First-principles data

At the DFT-PBEsol level, monoclinic Zr₃Si₃N₈ (Pm) shows a ⟨d⟩ from the Zr site to its 4 NNs of 2.027 Å.
At the DFT-PBEsol level, cubic ordered Zr₀.₅Ti₀.₅O₂ (F4̄3m) (in the unit cell of GeTiO₄) shows a ⟨d⟩ from the Zr site to its 4 NNs of 1.834 Å.